## trigonal HgSbP (space group P3m1)
HSE results
remark: doubtful: it includes the strain energy of another functional's geometry
ΔHf: 0.2 eV atom⁻¹

## orthorhombic Sn2Cd6TeSSe6 (space group Amm2)
PET-OMAD-S (machine-learned potential) results
ΔHf: -0.4 eV atom⁻¹

## cubic Nb3Ga2C (space group P4132)
GGA-PBEsol results
ΔHf: -0.5 eV atom⁻¹

## triclinic Ga4Al2PSb2As3 (space group P1)
GGA-PBEsol results
ΔHf: -0.3 eV atom⁻¹

## orthorhombic CoNi5Zn6 (space group Cmmm)
SOGGA results
remark: doubtful: it includes the strain energy of another functional's geometry
ΔHf: -0.2 eV atom⁻¹

## monoclinic HfZr2S2Te2Se2 (space group Cm)
TM results
remark: doubtful: it includes the strain energy of another functional's geometry
ΔHf: -1.3 eV atom⁻¹

## hexagonal PdAg (space group P-6m2)
r2SCAN-L results
ΔHf: -0.1 eV atom⁻¹

## tetragonal SrAgAlGa5 (space group P4mm)
PET-OMAD-S (machine-learned potential) results
ΔHf: -0.2 eV atom⁻¹

## tetragonal IrPtSn4 (space group P4/mmm)
PET-MAD-S 1.6 (machine-learned potential) results
ΔHf: -0.4 eV atom⁻¹

## tetragonal VGeSb (space group P4/nmm)
LDA results
remark: doubtful: it includes the strain energy of another functional's geometry
ΔHf: -0.2 eV atom⁻¹

## Sc4AlInN6 (space group Cmmm)
HSE results
ΔHf: -1.5 eV atom⁻¹

## Co4Ni (space group Immm)
GGA-PBEsol results
ΔHf: 0.0 eV atom⁻¹